[r2SCAN+U] KCu3O2 (space group I41/acd): V/N = 17 Å³/atom